First-principles data

Within BEEF-vdW, Y(Sr) in Ba5Sr4Ca4 (P-1) (1 in 8) is found to have a N(E) within ~0.4 eV of EF of 1.475 states/eV per atom.
Within r2SCAN, neutral H(i) in Ca6MoO8 (Fm-3m) (30-atom cell) is found to have a N(E) within ~0.4 eV of EF of 0.078 states/eV per atom, a spin polarization ratio near the Fermi energy of 99.91 %, a total magnetization of the cell of 5 μB and a maximum atom-resolved spin moment of 1.758 μB.
Within mBEEF, In(Ag) in AgCu8 (I4/mmm) (1 in 5) is found to have a N(E) within ~0.4 eV of EF of 0.284 states/eV per atom.
Within HSE06, Na(Ca) in CaZnIn5 (P4/mmm) (1 in 4) is found to have a N(E) within ~0.4 eV of EF of 0.388 states/eV per atom.
Co6HfZrTiSi6 (Fmm2) was studied in r2SCAN, where its N(E) within ~0.4 eV of EF equals 0.503 states/eV per atom and its ΔH_mix relative to Co6HfZr2Si6 (Fmmm) and Co6HfTi2Si6 (Fmmm) equals 2.079 meV atom⁻¹.
Re(Al) in manganese aluminum (MnAl) (Pm-3m) (1 in 16) was studied in r²SCAN+rVV10, where its N(E) within ~0.4 eV of EF equals 0.490 states/eV per atom, its spin polarization ratio near the Fermi energy equals -37.35 % and its maximum atom-resolved spin moment equals 3.471 μB.
Within SCAN+rVV10, Sr4Zn3Si (Pmm2) is found to have a N(E) within ~0.4 eV of EF of 0.697 states/eV per atom.
NbAg2 (P6/mmm) was studied in PBEsol, where its N(E) within ~0.4 eV of EF equals 0.392 states/eV per atom.